We ran PET-OMat-S (machine-learned potential) on NiTlS (C2/m) and found that its E_f is -0.27 eV atom⁻¹.
When Ca2SiTe4 (Imma) (Imma order with 62% unlike pairs) is calculated with LDA (remark: doubtful: it includes the strain energy of another functional's geometry), the E_f is -0.66 eV atom⁻¹.
We ran PBEsol on rhombohedral V2O3 (remark: doubtful) and found that its E_f is -2.40 eV atom⁻¹. In the lab, V2O3 (R-3c) shows a formation enthalpy of -1219 kJ/mol (298 K).
When Ti2CoRuGe2 (#26) is calculated with PBEsol, the E_f is -0.64 eV atom⁻¹.
We ran r²SCAN on W2RuPt9 (#123) and found that its E_f is -0.05 eV atom⁻¹.
When AuAgNi2In (#160) is calculated with PBEsol, the E_f is 0.20 eV atom⁻¹.
We ran PBEsol on Sc2NiGa (P4/mmm) and found that its E_f is -0.58 eV atom⁻¹.
When B5P2AsSb2 (#1) (P1 ordering, 56% unlike pairs) is calculated with LAK (remark: doubtful: it includes the strain energy of another functional's geometry), the E_f is 0.02 eV atom⁻¹.